Simulation summary

compound; space group; system; theory; result
Rh5Ru4V4; I4/m; -; r²SCAN; "plasma energy 3.39 eV; root-mean-square Fermi velocity 2.69 ×10⁵ m/s; ρλ 12.5 ×10⁻¹⁶ Ω m²; lowest Drude plasma frequency 3.03 eV; highest plasma frequency ω_p in any direction 4.00 eV; product of bulk resistivity and mean free path (ρ_0λ) along the optimal axis 9.25 ×10⁻¹⁶ Ω m²"
SnNi21B20; Pm-3m; Sn-119 Moessbauer spectrometry; r²SCAN; "Sn isomer shift relative to CaSnO3 or SnO2 2.69 mm/s; Mössbauer quadrupole splitting of tin 0.00 mm/s"